{"formula": "wurtzite GaN with Er on 41.7% of the cation sites", "case": "stress-free, one quasi-random Ga28Er20N48 cell", "xc": "r²SCAN+rVV10", "mean Bader charge on Ga atoms [e]": 1.61, "mean Bader charge on Er atoms [e]": 1.90, "mean Bader charge on N atoms [e]": -1.73}
{"formula": "hydroxylated alpha-Al2O3 (0001) carrying 15.3 × 10¹⁴ bridging OH/cm²", "case": "band of the symmetric C-H stretch of CH3 bonded to Si (3 modes per cell) at the reacting site after the step O-H* + SiMe3(NMe2) → O-SiMe3* + HNMe2, 1.4 nm² supercell", "xc": "rev-vdW-DF2", "remark": "such values missed their lab check in r2SCAN+rVV10; the product may have lower forms", "intensity-weighted centroid of the harmonic frequencies [1/cm]": 2921}
{"formula": "tmm adsorbed on Mo/N-terminated β-Mo2N(001)", "case": "tmm: trimethylenemethane", "xc": "r²SCAN+rVV10//rev-vdW-DF2", "remark": "the same calculation in rev-vdW-DF2 missed its lab check; the program warned about an electronic state", "energy of formation from CH4(g) and H2(g) [eV]": 2.12}
{"formula": "elemental silicon (Si)", "case": "complex of interstitial carbon and nitrogen on a lattice site (C_i–N_Si), ground-state configuration in each charge state", "xc": "HSE06", "lowest eigenvalue of the elastic dipole tensor in charge state +1, with the Fermi level at the VBM (positive for lattice expansion) [eV]": -23.2, "intermediate principal double-force moment of the defect (elastic dipole, positive = expansive), charge +1, Fermi level at the top of the valence band [eV]": -10.5, "maximum eigenvalue of the elastic dipole tensor Pij for q = +1 and EF = E_VBM (positive = expansive) [eV]": -0.5}
{"formula": "reaction Ru(hfac)2(CO)2* + O* → Ru(CF3C(O)CC(CF3)O)(hfac)(CO)2* + OH* on Ru(0001)", "case": "hfac: hexafluoroacetylacetonate", "xc": "RPBE//rev-vdW-DF2", "remark": "this method puts whole depositions too far uphill", "ΔE of reaction with adsorbates at infinite separation [eV]": 0.01}
{"formula": "wurtzite GaN", "sg": "P63mc", "case": "In on Ga's site, charge 0, atom: Ga with 4 N at 1.94 to 1.97 Å, 5.2 Å from the defect", "xc": "r2SCAN", "net Bader charge on Ga in the ground state [e]": 1.61, "change in Ga Bader charge relative to the perfect crystal [e]": 0.00}
{"formula": "a-In–Ga–Zn–O with cation ratio In:Ga:Zn = 1:1:2", "case": "Zn atom (neighbours O at 1.90, 1.94, 1.94 and 2.02 Å; nearest metal Zn at 3.07 Å; 2.49 Å from the defect) at interstitial H (charge +1; as a hydroxyl; nearest metals Zn at 2.5 Å, Zn at 2.6 Å, Zn at 2.6 Å, Zn at 2.9 Å and Zn at 3.0 Å)", "xc": "LAK on r²SCAN geometries", "remark": "such values missed their lab check; a learned potential made the glass; includes a lasting rearrangement of the glass", "⁶⁷Zn quadrupole coupling C_Q (eQV_zz/h) [MHz]": 17.2, "η (EFG)": 0.16}
{"formula": "second intermediate in the aqueous cleavage of the Si-N bond of Si(OSiH3)2(NH2)-NHSiH3 (a cluster model of silicon oxynitride) by water (helped by H3PO4)", "case": "3 further explicit waters, etchant at 1 mol/L, associative path; at this point: adduct", "xc": "B3LYP-D4/C-PCM", "length of the Si–N bond to the leaving group [Å]": 1.964}
{"formula": "the reaction Ir(CH2CHCHCH2)* → Ir(CH2CHCCH2)* + H* on Ir(211)", "xc": "rev-vdW-DF2", "remark": "this method missed its lab check", "forward barrier Ea,fwd, referenced to the adsorbed reactant [eV]": 0.75}
{"formula": "SiBr3N(CH3)2 adsorbed on Si-terminated TiSi(210) (axes b < c < a)", "xc": "rev-vdW-DF2", "remark": "this method missed its lab check", "adsorption energy E_ads (negative = bound) [eV]": -1.03, "formation energy with respect to gaseous CH4, NH3, SiH4, HBr and H2 [eV]": -1.98}
{"formula": "C6* (chain) → CCCC* + C2* on Al/Rh-terminated RhAl(110)", "case": "chain-C6: a chain of bare carbon atoms", "xc": "harmonic transition-state theory on r²SCAN+rVV10//rev-vdW-DF2", "remark": "the same calculation in rev-vdW-DF2 missed its lab check on barriers", "200 °C forward rate constant, log10(k/s⁻¹)": -6.5, "300 °C forward rate constant, log10(k/s⁻¹)": -3.2, "400 °C forward rate constant, log10(k/s⁻¹)": -0.9, "common logarithm of the rate constant of the back reaction in s⁻¹ per site, at 300 °C and unit coverages": -1.5}
{"formula": "β-Si3N4(0001) with 6.0 OH per nm² and 6.0 NH per nm², after exchanging 4.0 OH per nm² for F", "case": "reaction OH(surface) + HF(g) → F(surface) + H2O(g), surface unit cell of 1.50 nm²", "xc": "RPBE//r²SCAN+rVV10", "remark": "not checked against measurements; the starting surface has a lower form", "average reaction energy from zero to this coverage [eV]": -0.47, "ΔEr averaged over the coverage interval starting at 2.0 nm⁻² and ending at this coverage [eV]": -0.46}